First-principles data

| Formula | Space group | Theory | Energy of mixing from PdCuAu6 and PdCuAg6 in the I4/mmm structure [meV/atom] |
|---|---|---|---|
| PdCuAgAu5 | C2/c | DFT-r2SCAN | -16.71 |
| orthorhombic PdCuAg5Au | Fmm2 | EAM (force field) | 16.55 |